Formula & Symmetry & Case & Method & Thermoelectric power at 600 K and a carrier density of 1e+18 cm⁻³ [uV/K] & Thermoelectric power at 600 K and a carrier density of 1e+19 cm⁻³ [uV/K] & Thermoelectric power at 600 K and a carrier density of 1e+20 cm⁻³ [uV/K] \\
\hline
BaAs2O6 & P-31m & electrons & HSE06 + spin-orbit coupling & -486 & -291 & -119 \\